Calculated properties

tetragonal SrTiO₃ (No. 140), Pt_{Ti}, charge +1, spin 1/2, about C1 symmetry, nucleus: Pt with 6 O at 1.93 to 1.99 Å, part of the defect and with the most spin; HSE06 (remark: some of the distortion may be the host's own); net spin within the atom's Voronoi cell: 0.452 electrons; s-orbital spin population in the atom's PAW sphere: 0.002 electrons; integrated p spin density inside the atomic PAW sphere: 0.001 electrons; d contribution to the site's PAW-sphere spin magnetisation: 0.451 electrons
gaseous LaEt2(NH2), name: amidodiethyllanthanum; ωB97M-V//ωB97X-D3(BJ); change in cation energy upon geometry optimization from the neutral structure: -0.99 eV
reaction Ru(MeCp)2* → Ru(MeCp)* + (MeCp)* on Ru(0001) precovered with 10.1 H per nm², periodic surface cell of 1.59 square nanometres; optB88-vdW//rev-vdW-DF2 (remark: the same calculation in rev-vdW-DF2 missed its lab check on clean surfaces' barriers; the search may have missed a lower arrangement of the layer; the clean surface was searched harder than the layer; DFT didn't follow the whole path; the clean surface's value is doubtful); transition-state energy relative to that on the clean surface, both referenced to the gas phase: 0.36 eV
Si₀.₅Ge₀.₅(100)(2×1) with one F per dimer atom, etch step H(g) → H (on its neighbour Si), with the surface's Ge-Si parted (the first reaction of H• near the Ge-Si back bond of (*Si)2(*SiF)GeF), near the site: one Si atom starts bonded to Si at 2.35, Ge at 2.39, Ge at 2.40, Ge at 2.40 Å, 1.22 nm² cell; HSE06-D3(BJ)//r²SCAN+rVV10 (remark: not checked against measurements; one random arrangement of the alloy); reaction energy referenced to the separated reactants: -1.10 eV
ordered Hf₀.₅Zr₀.₅O₂ (No. 7), nearest-neighbor Ta_{Hf}–Si_{Hf} pair, polar orthorhombic phase, Hf and Zr in alternate (001) planes, charge -1, C1 symmetry, atom: the defect's Si, with 3 O as neighbours; PBEsol at r²SCAN's lattice; highest local vibrational mode (LVM) frequency with only this atom allowed to move: 411 cm-1
CH₂* → CH* + H* over the clean Al-terminated D023-ZrAl₃(110) surface; harmonic transition-state theory on r²SCAN+rVV10//rev-vdW-DF2 (remark: the same calculation in rev-vdW-DF2 missed its lab check on barriers); log10 of the rate constant of the forward reaction in s⁻¹ at 200 °C: 0.9; log10 of the rate constant of the forward reaction in s⁻¹ at 300 °C: 3.1; log10 of the rate constant of the forward reaction in s⁻¹ at 400 °C: 4.6; lg(k_rev/s⁻¹) at 300 °C, site-normalised, unit coverages: 4.5
O_i near the interfaces of ZrO₂ with a SiO₂ interlayer on Si(001), SiO₂/Si(001) interface 1 (upper Si face), 0.9 Å into the a-SiO₂, bound to 2 Si in the +1 charge state and 2 Si in the -2 state; HSE06 (remark: one site in one model; its rebonding leaves an atom further out short of a bond; the defect moves or rebonds away from this site; not converged with the cell's size; its depth differs with its charge; this method missed its lab check); effective U for charge state -1: -2.02 eV
hydroxylated ZrO₂ (monoclinic) (001), 7.5 bridging OH/nm^2, reaction O-H* + Ta(NtBu)(NEt2)3 → O-Ta(NtBu)(NEt2)2* + HNEt2 (first ligand exchange), 1.07 nm² simulation cell; r²SCAN+rVV10 (remark: this method missed its lab check on barriers; a lower path may exist; the path ends above the lowest product, and the step's own rise may be far lower); overall energy barrier including desorption (largest rise from any state to a later one): 0.91 eV
F⁻-mediated splitting of Si(GeH₃)(OH)₂-GeH₃ (SiGe model cluster) at its Si–Ge bond under aqueous conditions, explicit solvation by 6 further H2O, 1 mol dm⁻³ etchant, by an associative mechanism; ωB97M-V/SMD//B3LYP-D4 (remark: this method missed its lab check); ΔEel(separated reactants → product complex): -132.4 kJ mol⁻¹
F⁻-mediated splitting of SiF₃-Ge(GeH₃)₃ (SiGe model cluster) at its Si–Ge bond under aqueous conditions, explicit solvation by 3 further H2O, 1 mol dm⁻³ etchant, by an associative mechanism; ωB97M-V/C-PCM//B3LYP-D4 (remark: this method missed its lab check; no saddle was found, so a constrained structure stands in for it); ΔG‡(TS1) vs. separated reactants (Si–F formation, 25 °C): 36.7 kJ mol⁻¹
hydroxylated hexagonal La2O3(0001), with 10.0 OH per nm², band of the bend of OH bonded to three La (the 4th highest in wavenumber of 4 such; one mode per cell) at the reacting site after the step O-H* + O-HfCl3* → (O)2HfCl2* + HCl (earlier: HfCl4 binds at O-H and loses Cl as HCl), 1.2 nm² cell; PBEsol (remark: such values missed their lab check in r2SCAN+rVV10; one of several forms of this termination; the product may have lower forms; less sure, as it couples to atoms that were held); harmonic wavenumber: 452 cm-1
reaction Hdmap* → dmap* + H* on Al/Cu-terminated θ-CuAl2(101), Hdmap: 1-dimethylamino-2-propanol, dmap: 1-dimethylamino-2-propoxide; rev-vdW-DF2 (remark: not checked against measurements); reaction energy E_rxn, non-interacting separate adsorbates: -0.94 eV